Calculated properties

Calculations on Ni6PdFe [No. 187] with HSE (remark: doubtful: the cells may be in different spin or electronic states, so their differences needn't come from the stated change) yield an average DOS within approximately ±0.4 eV of the Fermi level of 0.431 states/eV per atom and a spin polarisation of the electronic states near the Fermi level of -54.68 %.
With AM05, we obtain for VH4O2I2 [No. 12] a calculated band-gap energy of 0.57 eV.
Calculations on the (100) surface of Au2K2Cs [No. 36] (5.1 Å thick layer) with r2SCAN+SOC yield an average DOS within approximately ±0.2 eV of the Fermi level of 0.635 states/eV per atom.
Calculations on the (111) surface of CaTl3 [Pm-3m] (22.0 Å film) with rMS-RPBEl yield an average DOS within approximately ±0.2 eV of the Fermi level of 0.553 states/eV per atom.
With HSE, we obtain for the (010) surface of ordered In0.75Ga0.25P0.75Sb0.25 [No. 38] (12.5 Å thick layer) a calculated band-gap energy of 0.74 eV.
With r2SCAN+SOC, we obtain for the (11-20) surface of ZnAuLa2Si2 [No. 187] (8.5 Å thick layer) a surface formation energy of 1.30 J/m².
With r²SCAN, we obtain for the (010) surface of Pt3Co4Rh [No. 12] (6.6 Å thick layer) a work function Φ of 4.67 eV.
With SCAN, we obtain for the (110) surface of Mg2MnGaN4 [Pmn21] (8.5 Å film) an EA of 3.12 eV.
With LDA+U, we obtain for the (10-10) surface of Co2CdF6 [No. 162] (4.5 Å thick layer) (remark: doubtful: it includes the strain energy of another functional's geometry) a surface formation energy of 1.60 J/m².
With HSE12s, we obtain for the (100) surface of SnAg [No. 87] (10.6 Å thick layer) (remark: doubtful: it includes the strain energy of another functional's geometry) a surface formation energy of 0.53 J/m².
With r²SCAN, we obtain for the (001) surface of Zr3Au2Zn4 [C2/m] (14.0 Å film) a surface formation energy of 1.43 J/m².
Calculations on ordered Ga2Se0.5S0.5Te2 [No. 8] with r²SCAN yield a directional harmonic mean hole mass ⟨1/mh*⟩⁻¹ of 0.441 m₀, a Hill shear modulus of 18.02 GPa, a VRH-averaged elastic modulus E of 44.17 GPa, a mixing enthalpy with respect to Imm2 Ga2SeTe2 and Imm2 Ga2STe2 of 0.591 meV per atom, a Poisson's ratio from the Hill-averaged bulk and shear moduli of 0.226 and a longitudinal wave speed cL in a polycrystal of 3.180 km/s.
Calculations on GaIn6As2Sb5 [No. 160] with PET-OMAD-S (machine-learned potential) yield an E_f of -0.08 eV per atom.
Calculations on Zn2Cd3MgTe2Se4 [No. 8] with GGA-PBEsol yield an E_f of -0.59 eV per atom.
With HSE, we obtain for the (101) surface of Au3TiMg2 [No. 123] (12.1 Å thick layer) a magnetic moment of 0.21 μB per atom.
With r2SCAN+SOC, we obtain for the (100) surface of PtV3N [No. 12] (13.2 Å thick layer) a work function Φ of 4.91 eV.